DFT results

Within VASP (PBEsol), crystalline TaMo (B2) at Mo-richness level 0.95 is found to have an average surface energy γ_avg of 3.05 J/m2, a {100} facet exposure percentage of 13.2 %, an area fraction of the dominant facets of 64.4 % and a spread of work function values of 309 meV.
Ir3Ta (L12, Ta richness 0.35) was studied in our DFT code (PBE, five facets), where its average surface energy γ_avg equals 2.85 J/m2, its area fraction of the dominant facets equals 55.2 % and its spread of work function values equals 213 meV.
crystalline TaW (B2) at W-richness level 0.4 was studied in VASP (PBEsol), where its average surface energy γ_avg equals 2.82 J/m2, its spread of work function values equals 323 meV and its average surface stress f equals 1.93 N/m.